Calculated properties

Fe1 Ge1 Sc1 [P-62m, hexagonal], -1% biaxial strain parallel to (10-10) by PBE (remark: doubtful) -> net moment 0.6 μB per atom
Fe3CoNi2 [P4/mmm], -1% biaxial strain in the (001) plane by PBEsol -> net moment 1.8 μB per atom